Computed values

crystal  case  functional  remark  0 K dissociation energy [eV]
the gas-phase dissociation ZnH⁺ → Zn + H⁺  -  ωB97M-V//ωB97X-D3(BJ)  not checked against measurements  6.53
gas-phase dissociation GaH3(py)⁺ → GaH3 + pyridine⁺  py: pyridine  ωB97M-V//ωB97X-D3(BJ)  not checked against measurements  1.58
the gas-phase dissociation RuCl2(NH2)⁺ → RuCl(NH2) + Cl⁺  -  ωB97M-V//ωB97X-D3(BJ)  not checked against measurements  7.30
the gas-phase dissociation Ta(NtBu)H3⁻ → Ta(NtBu)H2 + H⁻  -  ωB97M-V//ωB97X-D3(BJ)  not checked against measurements  3.47
the gas-phase dissociation TiCl(OEt)⁻ → TiCl⁻ + OEt  -  ωB97M-V//ωB97X-D3(BJ)  not checked against measurements; a structure keeps a stray imaginary mode  4.52
gas-phase dissociation YMe2⁻ → YMe + CH3⁻  -  ωB97M-V//ωB97X-D3(BJ)  not checked against measurements  3.17
unimolecular decomposition GaF3⁻ → F⁻ + GaF2 in vacuum  -  ωB97M-V//ωB97X-D3(BJ)  not checked against measurements  3.59
the gas-phase dissociation HfMe3⁻ → HfMe2⁻ + CH3  -  ωB97M-V//ωB97X-D3(BJ)  not checked against measurements  3.16
gas-phase dissociation InEt2(hmds)⁺ → InEt2⁺ + hmds  hmds: bis(trimethylsilyl)amido  ωB97M-V//ωB97X-D3(BJ)  not checked against measurements  1.97
gas-phase dissociation MePO3H2⁺ → PO(OH)2⁺ + CH3  parent molecule: methylphosphonic acid  ωB97M-V//ωB97X-D3(BJ)  not checked against measurements  1.90
the gas-phase dissociation Si(O)MeCl⁻ → SiMeCl⁻ + O  -  ωB97M-V//ωB97X-D3(BJ)  not checked against measurements  6.29
gas-phase dissociation InMe2(StBu)⁻ → InMe(StBu)⁻ + CH3  -  ωB97M-V//ωB97X-D3(BJ)  not checked against measurements  1.39